First-principles data

ωB97M-V//ωB97X-D3(BJ) gives the gas-phase dissociative ionization e⁻ + CuCp(PH3) → Cu(PH3)⁺ + Cp + 2 e⁻ (remark: not checked against measurements) a thermochemical onset at 0 K of 9.34 eV.

B2GP-PLYP-D3(BJ)//ωB97X-D3(BJ) gives the gas-phase electron–WBr4 collision process yielding the WBr3⁺ fragment ion, a neutral Br atom and 2 free electrons (remark: not checked against measurements; a ground state's spin is unsure) a thermochemical onset at 0 K of 11.28 eV.

CCSD(T)//ωB97X-D3(BJ) predicts that the gas-phase dissociative electron attachment e⁻ + GaMe(nBu) → GaMe + nBu⁻ (remark: not checked against measurements) has a thermochemical onset at 0 K of 1.22 eV.

PBE0-D3(BJ)//ωB97X-D3(BJ) predicts that electron-induced dipolar dissociation (DD) of an isolated WS molecule into W⁺ and S⁻ (remark: not checked against measurements; a ground state's spin is unsure) has a thermochemical onset at 0 K of 10.47 eV.

PBE0-D3(BJ)//ωB97X-D3(BJ) gives dissociative electron attachment to gas-phase In(NH2)2 forming NH2⁻ and In(NH2) (remark: not checked against measurements) a thermochemical onset at 0 K of 0.67 eV.

r2SCAN-D4//ωB97X-D3(BJ) predicts that the gas-phase dissociative electron attachment e⁻ + TiCl4(NCMe) → TiCl4⁻ + MeCN (NCMe: acetonitrile) (remark: not checked against measurements) has a thermochemical onset at 0 K of -2.06 eV.

ωB97M-V//ωB97X-D3(BJ) predicts that electron-impact ion-pair formation from gas-phase HCOF giving HCO⁺ and F⁻ (remark: not checked against measurements) has a thermochemical onset at 0 K of 10.02 eV.

PBE0-D3(BJ)//ωB97X-D3(BJ) predicts that the polar dissociation of an isolated SiH2(CF3) molecule to SiH2⁺ and CF3⁻ by electron impact (remark: not checked against measurements) has a thermochemical onset at 0 K of 10.12 eV.

B2GP-PLYP-D3(BJ)//ωB97X-D3(BJ) predicts that the gas-phase dissociative electron attachment e⁻ + SnH2Br → SnHBr⁻ + H (remark: not checked against measurements) has a thermochemical onset at 0 K of 0.03 eV.

ωB97M-V//ωB97X-D3(BJ) predicts that the gas-phase dissociative electron attachment e⁻ + ZrF(NMe2)2 → Zr(NMe2)2 + F⁻ (remark: not checked against measurements; a ground state's spin is unsure; spin-contaminated) has a thermochemical onset at 0 K of 3.58 eV.

PBE0-D3(BJ)//ωB97X-D3(BJ) gives the gas-phase dissociative ionization e⁻ + MoO2Cl(OiPr) → MoO2(OiPr)⁺ + Cl + 2 e⁻ (remark: not checked against measurements) a thermochemical onset at 0 K of 12.69 eV.

r2SCAN-D4//ωB97X-D3(BJ) gives e + SiH2(THF) → SiH(THF)⁻ + H (gas-phase dissociative attachment, anion as a weakly bound complex of fragments) (thf: tetrahydrofuran) (remark: not checked against measurements) a thermochemical onset at 0 K of 2.40 eV.

B2GP-PLYP-D3(BJ)//ωB97X-D3(BJ) gives the gas-phase dissociative electron attachment e⁻ + AuMe3 → AuMe2⁻ + CH3 (remark: not checked against measurements) a thermochemical onset at 0 K of -0.95 eV.

CCSD(T)//ωB97X-D3(BJ) predicts that the gas-phase electron–LaI2(OH) collision process yielding the LaI(OH)⁺ fragment ion, a neutral I atom and 2 free electrons (remark: not checked against measurements) has a thermochemical onset at 0 K of 9.36 eV.

r2SCAN-D4//ωB97X-D3(BJ) predicts that the gas-phase dissociative ionization e⁻ + WOCl3 → WOCl2⁺ + Cl + 2 e⁻ (remark: not checked against measurements) has a thermochemical onset at 0 K of 12.46 eV.

B2GP-PLYP-D3(BJ)//ωB97X-D3(BJ) predicts that the EI fragmentation GeF4(NH3) + e⁻ → [NH3]⁺ + GeF4 + 2e⁻ (gas phase) (remark: not checked against measurements) has a thermochemical onset at 0 K of 10.75 eV.

B2GP-PLYP-D3(BJ)//ωB97X-D3(BJ) gives the gas-phase electron–SnF2(NH2)2 collision process yielding the SnF(NH2)2⁺ fragment ion, a neutral F atom and 2 free electrons (remark: not checked against measurements) a thermochemical onset at 0 K of 12.40 eV.

PBE0-D3(BJ)//ωB97X-D3(BJ) gives the gas-phase dissociative ionization e⁻ + CH3CF2 → CH2=CF2 + H⁺ + 2 e⁻ (parent molecule: 1,1-difluoroethyl radical) (remark: not checked against measurements) a thermochemical onset at 0 K of 15.41 eV.

r2SCAN-D4//ωB97X-D3(BJ) gives electron-impact ion-pair formation from gas-phase TiCl2Br giving TiClBr⁺ and Cl⁻ (remark: not checked against measurements) a thermochemical onset at 0 K of 8.97 eV.

r2SCAN-D4//ωB97X-D3(BJ) predicts that the gas-phase EI fragmentation pathway SiHClI + e⁻ → SiHI + Cl⁺ + 2e⁻ (remark: not checked against measurements) has a thermochemical onset at 0 K of 16.65 eV.

B2GP-PLYP-D3(BJ)//ωB97X-D3(BJ) predicts that the gas-phase ion-pair formation e⁻ + AlCl(NMe2)2 → AlCl(NMe2)⁺ + NMe2⁻ + e⁻ (remark: not checked against measurements) has a thermochemical onset at 0 K of 10.49 eV.

B2GP-PLYP-D3(BJ)//ωB97X-D3(BJ) gives the gas-phase dissociative electron attachment e⁻ + SnMe2Br2 → SnMe2Br⁻ + Br (remark: not checked against measurements) a thermochemical onset at 0 K of 1.10 eV.

ωB97M-V//ωB97X-D3(BJ) gives the dissociative attachment of a free electron to SbBr3 (gas phase, products SbBr2⁻ and Br) (remark: not checked against measurements; a ground state's spin is unsure) a thermochemical onset at 0 K of 0.68 eV.

r2SCAN-D4//ωB97X-D3(BJ) predicts that the gas-phase dissociative ionization e⁻ + Si(OH)(OEt)2 → Si(OEt)2⁺ + OH + 2 e⁻ (remark: not checked against measurements) has a thermochemical onset at 0 K of 11.56 eV.

B2GP-PLYP-D3(BJ)//ωB97X-D3(BJ) gives the gas-phase ion-pair formation e⁻ + SnH2Br → SnHBr⁺ + H⁻ + e⁻ (remark: not checked against measurements) a thermochemical onset at 0 K of 9.88 eV.

ωB97M-V//ωB97X-D3(BJ) predicts that the gas-phase dissociative ionization e⁻ + SnMe3(O2CH) → SnMe2(O2CH) + CH3⁺ + 2 e⁻ (remark: not checked against measurements) has a thermochemical onset at 0 K of 12.73 eV.

ωB97M-V//ωB97X-D3(BJ) gives the gas-phase electron–ZrOI collision process yielding the ZrI⁺ fragment ion, a neutral O atom and 2 free electrons (remark: not checked against measurements) a thermochemical onset at 0 K of 14.24 eV.

ωB97M-V//ωB97X-D3(BJ) predicts that the gas-phase dissociative ionization e⁻ + ReO3(OMe) → ReO2(OMe) + O⁺ + 2 e⁻ (remark: not checked against measurements) has a thermochemical onset at 0 K of 19.41 eV.

ωB97M-V//ωB97X-D3(BJ) predicts that the gas-phase dissociative ionization e⁻ + Mo(NtBu)(NH2)2 → Mo(NH2)2 + NtBu⁺ (rearranged) + 2 e⁻ (remark: not checked against measurements; a ground state's spin is unsure) has a thermochemical onset at 0 K of 10.45 eV.

B2GP-PLYP-D3(BJ)//ωB97X-D3(BJ) gives electron-impact ion-pair formation from gas-phase CHCl giving CH⁺ and Cl⁻ (remark: not checked against measurements; a ground state's spin is unsure) a thermochemical onset at 0 K of 11.19 eV.

PBE0-D3(BJ)//ωB97X-D3(BJ) predicts that the dissociative (e,2e) ionization of gas-phase Se(SH) to SH⁺ and neutral Se (remark: not checked against measurements) has a thermochemical onset at 0 K of 13.19 eV.

PBE0-D3(BJ)//ωB97X-D3(BJ) gives electron-impact ion-pair formation from gas-phase ZrCl3I giving ZrCl2I⁺ and Cl⁻ (remark: not checked against measurements) a thermochemical onset at 0 K of 8.98 eV.